Crystal, System, Functional, Remark, Result
a-InGaZnO4 at a low density of 5.24 g/cm³, "O atom (bonded to 1 In and 2 Ga; 3.51 Å from the defect) at interstitial H (charge -1; as a hydroxyl; nearest metals Ga at 2.4 Å, Zn at 2.5 Å, Ga at 3.1 Å, Ga at 3.6 Å and Zn at 3.6 Å)", LAK on r²SCAN geometries, "such values missed their lab check; a learned potential made the glass; it may ionize in a larger cell; metals trap two of the electrons, and in HSE06 such forms are almost never as stable as charge +1; includes a lasting rearrangement of the glass", C_Q(¹⁷O) 4.26 MHz
amorphous indium gallium zinc oxide with an atomic ratio of In:Ga:Zn = 1:3:2, "O atom (bonded to 3 Ga; 2.71 Å from the defect) at an O vacancy holding one H (charge -1; as H on metal; the missing O was bonded to 2 Ga and 1 Zn; nearest metals Zn at 1.2 Å, Ga at 1.8 Å, Ga at 2.2 Å, Zn at 3.1 Å and Zn at 3.6 Å)", LAK on r²SCAN geometries, "such values missed their lab check; a learned potential made the glass; metals trap two of the electrons, and in HSE06 such forms are almost never as stable as charge +1; includes a lasting rearrangement of the glass", C_Q(¹⁷O) 5.28 MHz
amorphous InGaO_x (In/Ga = 3/1), "O atom (bonded to 4 In; 3.21 Å from the defect) at an O vacancy holding one H (charge -1; as H on metal; the missing O was bonded to 2 In and 2 Ga; nearest metals Ga at 2.0 Å, In at 2.2 Å, In at 2.4 Å, Ga at 2.5 Å and Ga at 3.3 Å)", r2SCAN meta-GGA, "such values missed their lab check; a learned potential made the glass; it may ionize in a larger cell; metals trap two of the electrons, and in HSE06 such forms are almost never as stable as charge +1; includes a lasting rearrangement of the glass", C_Q(¹⁷O) 1.53 MHz; η (EFG) 0.79
amorphous indium gallium zinc oxide with an atomic ratio of In:Ga:Zn = 4:1:1, "O atom (bonded to 4 In at 2.10 to 2.27 Å), pristine structure from quench run 2", r2SCAN meta-GGA, such values missed their lab check; a learned potential made the glass, C_Q(¹⁷O) 2.48 MHz; η (EFG) 0.59
amorphous In-Ga oxide (In:Ga = 1:1), "O atom (bonded to 3 Ga; 3.50 Å from the defect) at interstitial H (charge +1; as a hydroxyl; nearest metals Ga at 2.4 Å, In at 2.7 Å, In at 2.8 Å, Ga at 3.1 Å and Ga at 3.3 Å)", LAK on r²SCAN geometries, such values missed their lab check; a learned potential made the glass, C_Q(¹⁷O) 5.59 MHz
amorphous InZnO_x (In/Zn = 1/2), "O atom (bonded to 2 In and 2 Zn at 2.00 to 2.33 Å), pristine structure from quench run 1", r2SCAN meta-GGA, such values missed their lab check; a learned potential made the glass, C_Q(¹⁷O) 2.38 MHz; η (EFG) 0.73
amorphous indium gallium zinc oxide with an atomic ratio of In:Ga:Zn = 1:4:1, "O atom (bonded to 3 Ga; 3.53 Å from the defect) at interstitial H (charge +1; as a hydroxyl; nearest metals Ga at 2.4 Å, Ga at 2.6 Å, In at 2.6 Å, Ga at 2.8 Å and Ga at 2.9 Å)", LAK on r²SCAN geometries, such values missed their lab check; a learned potential made the glass; includes a lasting rearrangement of the glass, C_Q(¹⁷O) 6.28 MHz
amorphous indium gallium zinc oxide with an atomic ratio of In:Ga:Zn = 1:3:6, "O atom (bonded to 4 Zn; 3.16 Å from the defect) at an O vacancy (charge 0; the missing O was bonded to 1 Ga and 3 Zn; nearest metals Ga at 1.6 Å, Zn at 1.6 Å, Zn at 1.9 Å, Zn at 2.5 Å and Zn at 3.3 Å)", LAK on r²SCAN geometries, such values missed their lab check; a learned potential made the glass, C_Q(¹⁷O) 2.21 MHz
amorphous In-Ga-Zn oxide (In:Ga:Zn = 3:1:2), "O atom (bonded to 3 In; to 3 In and 1 Zn without the defect; 2.46 Å from the defect) at an O vacancy holding one H (charge -1; as H on metal; the missing O was bonded to 2 In and 1 Ga; nearest metals Ga at 1.8 Å, In at 2.2 Å, In at 2.4 Å, Ga at 3.4 Å and Zn at 3.5 Å)", LAK on r²SCAN geometries, "such values missed their lab check; a learned potential made the glass; it may ionize in a larger cell; metals trap two of the electrons, and in HSE06 such forms are almost never as stable as charge +1", C_Q(¹⁷O) 3.51 MHz
amorphous indium gallium zinc oxide with an atomic ratio of In:Ga:Zn = 1:1:2, "O atom (bonded to 1 In and 3 Zn; 3.24 Å from the defect) at an O vacancy (charge +2; the missing O was bonded to 1 Ga and 2 Zn; nearest metals Zn at 2.4 Å, Zn at 2.5 Å, Ga at 3.0 Å, Zn at 3.6 Å and Zn at 3.6 Å)", HSE06 on r²SCAN geometries, such values missed their lab check; a learned potential made the glass, C_Q(¹⁷O) 1.46 MHz
amorphous indium gallium zinc oxide with an atomic ratio of In:Ga:Zn = 3:2:1, "O atom (bonded to 3 In and 1 Zn; 3.04 Å from the defect) at interstitial H (charge +1; as a hydroxyl; nearest metals In at 2.4 Å, In at 2.6 Å, Ga at 2.6 Å, Ga at 2.6 Å and Zn at 2.7 Å)", r2SCAN meta-GGA, such values missed their lab check; a learned potential made the glass, C_Q(¹⁷O) 1.85 MHz; η (EFG) 0.64
amorphous Ga-Zn oxide (Ga:Zn = 1:5), "O atom (bonded to 4 Zn at 1.88 to 2.06 Å), defect-free, quenched sample 1", r2SCAN meta-GGA, "such values missed their lab check; a learned potential made the glass; the sign means little, as η is near 1", C_Q(¹⁷O) 2.31 MHz; η (EFG) 0.92
amorphous form of Ga2O3, "O atom (bonded to 3 Ga at 1.84 to 1.99 Å), pristine structure from quench run 3", r²SCAN with semicore states, such values missed their lab check; a learned potential made the glass, C_Q(¹⁷O) 4.73 MHz
amorphous indium gallium zinc oxide with an atomic ratio of In:Ga:Zn = 2:1:1, "O atom (bonded to 1 In, 1 Ga and 1 Zn; 2.70 Å from the defect) at an O vacancy holding one H (charge +1; as H on metal; the missing O was bonded to 2 Ga and 1 Zn; nearest metals Ga at 1.8 Å, Zn at 1.9 Å, Ga at 2.6 Å, Ga at 2.7 Å and Ga at 3.7 Å)", LAK on r²SCAN geometries, such values missed their lab check; a learned potential made the glass, C_Q(¹⁷O) 4.56 MHz
amorphous indium gallium zinc oxide with an atomic ratio of In:Ga:Zn = 5:1:6, "O atom (bonded to 3 In and 1 Zn; 3.64 Å from the defect) at interstitial H (charge +1; as a hydroxyl; nearest metals Zn at 2.5 Å, In at 2.6 Å, In at 2.7 Å, In at 3.1 Å and Ga at 3.2 Å)", LAK on r²SCAN geometries, "such values missed their lab check; a learned potential made the glass; the sign means little, as η is near 1", C_Q(¹⁷O) -2.24 MHz
amorphous InGaO_x (In/Ga = 1/2), "O atom (bonded to 3 Ga; 3.94 Å from the defect) at interstitial H (charge -1; as H on metal; nearest metals In at 1.8 Å, Ga at 1.9 Å, Ga at 3.2 Å, In at 3.3 Å and Ga at 3.7 Å)", HSE06 on r²SCAN geometries, such values missed their lab check; a learned potential made the glass; usually not the lowest form at this charge, C_Q(¹⁷O) 6.91 MHz
amorphous GaZnO_x (Ga/Zn = 5/1), "O atom (bonded to 3 Ga; 2.45 Å from the defect) at an O vacancy holding two H (charge 0; as two H on metals; the missing O was bonded to 2 Ga and 2 Zn; nearest metals Zn at 1.8 Å, Ga at 2.0 Å, Ga at 2.1 Å, Zn at 2.3 Å and Ga at 3.3 Å)", r2SCAN meta-GGA, "such values missed their lab check; a learned potential made the glass; the sign means little, as η is near 1", C_Q(¹⁷O) 6.29 MHz; η (EFG) 0.91
amorphous indium gallium zinc oxide with an atomic ratio of In:Ga:Zn = 2:3:1, "O atom (of a hydroxyl; neighbours In at 2.14 Å (which has 5 O), In at 2.31 Å (6 O), In at 2.38 Å (6 O); H at 0.977 Å; 0.98 Å from the defect) at an O vacancy holding two H (charge +2; as one H on metal and a hydroxyl; the missing O was bonded to 2 In, 1 Ga and 1 Zn; nearest metals Ga at 1.8 Å, In at 2.2 Å, Zn at 2.5 Å, In at 2.5 Å and In at 3.6 Å)", r2SCAN meta-GGA, "such values missed their lab check; a learned potential made the glass; the sign means little, as η is near 1", C_Q(¹⁷O) -5.57 MHz; η (EFG) 0.98
amorphous InZnO_x (In/Zn = 1/3), "O atom (bonded to 1 In and 3 Zn; 2.78 Å from the defect) at an O vacancy (charge +2; the missing O was bonded to 1 In and 3 Zn; nearest metals Zn at 2.1 Å, In at 2.2 Å, Zn at 2.3 Å, Zn at 2.4 Å and In at 3.4 Å)", r2SCAN meta-GGA, such values missed their lab check; a learned potential made the glass; includes a lasting rearrangement of the glass, C_Q(¹⁷O) -2.16 MHz; η (EFG) 0.75
amorphous indium gallium zinc oxide with an atomic ratio of In:Ga:Zn = 2:2:1, "O atom (bonded to 1 In, 1 Ga and 1 Zn at 1.84 to 2.20 Å), pristine structure from quench run 7", HSE06 on r²SCAN geometries, such values missed their lab check; a learned potential made the glass, C_Q(¹⁷O) -3.39 MHz
amorphous indium gallium zinc oxide with an atomic ratio of In:Ga:Zn = 4:2:3, "O atom (bonded to 2 In and 2 Zn; 3.49 Å from the defect) at an O vacancy (charge 0; the missing O was bonded to 3 In and 1 Zn; nearest metals In at 1.8 Å, Zn at 1.8 Å, In at 2.5 Å, In at 3.1 Å and Zn at 3.6 Å)", LAK on r²SCAN geometries, such values missed their lab check; a learned potential made the glass, C_Q(¹⁷O) -2.26 MHz
amorphous In-Ga-Zn oxide (In:Ga:Zn = 5:1:3), "O atom (bonded to 3 In; 3.25 Å from the defect) at an O vacancy (charge 0; the missing O was bonded to 4 In; nearest metals In at 1.8 Å, In at 2.2 Å, In at 2.3 Å, In at 2.5 Å and In at 3.7 Å)", r2SCAN meta-GGA, such values missed their lab check; a learned potential made the glass, C_Q(¹⁷O) 4.50 MHz; η (EFG) 0.28
amorphous InGaO_x (In/Ga = 2/1), "O atom (bonded to 2 In and 1 Ga at 1.81 to 2.12 Å), pristine structure from quench run 1", r2SCAN meta-GGA, such values missed their lab check; a learned potential made the glass, C_Q(¹⁷O) 5.39 MHz; η (EFG) 0.30